DFT results

1. methylated amorphous SiO2 (a model of SiOCH), with 2.8 Si-CH3 and 1.4 OH per nm², reaction C8H18O3P* + H* → OctPO3H2 at a full inhibitor layer of octylphosphonic acid (bound by OctPO3H2 + OH* → PC8H18O3* + H2O; 0.7 per nm²), 1.45 nm² cell: optB88-vdW//r2SCAN+rVV10 (remark: r2SCAN+rVV10 missed its lab check on layers' densities and losses; crowded by its periodic images; one patch of a glass that a learned potential made; the products lie above the transition state; the saddle may be that of another motion; the slab may have a lower form) activation barrier 0.92 eV